1. RuFeSc₁₀ (space group P-1, No. 2): MACE-MPA-0 (machine-learned potential) E_f -0.1 eV per atom
2. Ta₄Nb₂Zr₂SiGe₃ (space group I4mm, No. 107), +1.6% [001] uniaxial strain: GGA-PBEsol atomic volume 18 Å^3/atom
3. Bi₂CaS₄ (space group R-3m, No. 166): LDA lowest optical-branch frequency at the BZ center (negative for an imaginary mode) 38.05 cm-1
4. Zn₃Cd₂S₂Te₃ (space group R3m, No. 160): GGA-PBEsol atomic volume 27 Å^3/atom
5. Cs3ReH6 (space group Fm-3m): PBEsol+SOC average DOS within approximately ±0.2 eV of the Fermi level 0.460 states/eV per atom, maximum atom-resolved spin moment 1.673 Bohr magnetons, maximum absolute site-resolved orbital moment m_orb 0.478 Bohr magnetons
6. RuV₇ (space group I4/mmm, No. 139): LDA (VWN) average DOS within approximately ±0.2 eV of the Fermi level 1.103 states/eV per atom
7. SnPtHfS₆ (space group Cm, No. 8): HSE06+D3(BJ) theoretical bandgap 2.0 eV
8. Ti2NbHfSi4 (space group Pmmm): LDA average DOS within approximately ±0.2 eV of the Fermi level 0.546 states/eV per atom
9. Al₃Au₂PtZr₂Hf (space group Amm2, No. 38): optB88-vdW atomic volume 18 Å^3/atom
10. Pd2NiIn (space group P4/mmm), on the lattice of Pd2AuIn: MACE-MPA-0 (machine-learned potential) shear modulus (VRH average) 37.10 GPa, VRH-averaged elastic modulus E 95.82 GPa, elastic constant C11 119.1 GPa, elastic constant C12 46.73 GPa, elastic constant C13 63.50 GPa, elastic constant C33 103.6 GPa
11. Ag₂SiO₃ (space group P2₁2₁2₁, No. 19), (001) plane strained biaxially by +1.5%, remaining dimensions unchanged: r²SCAN theoretical bandgap 1.0 eV
12. Mo₄Ti₃ (space group I4/mmm, No. 139): MACE-MPA-0 (machine-learned potential) elastic constant C44 34.11 GPa, Poisson's ratio (Voigt–Reuss–Hill average) 0.358, aggregate compressional wave velocity VP 5.788 km/s, shear sound speed (polycrystalline) 2.722 km/s, ΘD (elastic) 361.1 K
13. LaInHgTe3 (space group Cmcm): GGA-PBEsol shear modulus (VRH average) 7.91 GPa, VRH-averaged elastic modulus E 21.44 GPa, Poisson's ratio (Voigt–Reuss–Hill average) 0.356, aggregate compressional wave velocity VP 2.213 km/s, shear sound speed (polycrystalline) 1.048 km/s
14. C6H4ClNO (space group P21), at 0.5 GPa: HSE06+D3(BJ) theoretical direct band gap 2.635 eV
15. Sc₈AsP₃S₄ (space group R-3m, No. 166): HISS theoretical bandgap 0.0 eV
16. Pt₇Co (space group I4/mmm, No. 139): EAM (force field) elastic constant C44 91.54 GPa, Poisson's ratio (Voigt–Reuss–Hill average) 0.382, aggregate compressional wave velocity VP 4.333 km/s, shear sound speed (polycrystalline) 1.891 km/s, ΘD (elastic) 260.7 K
17. BiWTi₂Zr₄ (space group Amm2, No. 38): GGA-PBEsol E_f 0.0 eV per atom
18. C₆H₄BrNO (space group P2₁, No. 4), at 2 GPa: HSE06+D3(BJ) theoretical bandgap 2.4 eV
19. Al₅PAs₃Sb (space group C2, No. 5), C2 atomic arrangement with 50% mixed pairs: GGA-PBEsol (remark: doubtful) low-frequency dielectric constant 12
20. In₂Sc₃YN₆ (space group Amm2, No. 38), -2.4% isotropic strain within the (001) plane: r²SCAN (remark: doubtful: two programs disagree under PBEsol) mh* (harmonic average over directions) 0.606 m0
21. ScInGaNiO6 (space group R3): PET-OMat-S (machine-learned potential) atomic volume 11 Å^3/atom
22. MgC2 (space group P42/mnm), -0.8% biaxial strain in the (001) plane: HSE06 theoretical direct band gap 3.989 eV, median energy of optical excitations 8.278 eV, strain energy 1.278 meV/atom, mean in-plane stress σ∥ (positive = tensile) -1.974 GPa
23. BiSbTe (space group P4/nmm, No. 129): GGA-PBEsol average DOS within approximately ±0.2 eV of the Fermi level 0.372 states/eV per atom
24. BAlN₂ (space group Pca2₁, No. 29), +3% isotropic strain within the (001) plane: GGA-PBEsol mh* (harmonic average over directions) 0.686 m0, strain energy 23.66 meV/atom, mean in-plane stress σ∥ (positive = tensile) 15.50 GPa